First-principles data

Q: What does r2SCAN give for a single Sc impurity in organosilicate low-k glass (SiCOH) with one methyl group for each three Si (electron chemical potential at midgap) (remark: not checked against measurements; the glass is a bond-switching model; a higher charge may be more stable)?
A: The equilibrium charge state is 1 e.

Q: What does HSE06//r2SCAN+rVV10 give for the removal of one surface atom as SiCl4(g) on initially bare α-quartz SiO2(0001), closed by siloxane bridges, after adsorbing 7.0 HCl per nm² (1.44 nm² cell) (remark: not checked against measurements; a rebuilt layer, which a real surface needn't reach; an upper bound)?
A: The E$_{removal}$ (easiest site found, any ligands from the surface) is 1.99 eV.